Simulation summary

| Formula | Theory | Remark | ΔE‡ for passage through the sheet, relative to the landing site [eV] |
|---|---|---|---|
| one Ta atom on a free-standing 1H-WS2 monolayer with an S tetravacancy, two adjacent sites vacant in both the top and bottom faces | rev-vdW-DF2 on r2SCAN+rVV10 geometries | not checked against measurements; leaving the opening costs more | 2.58 |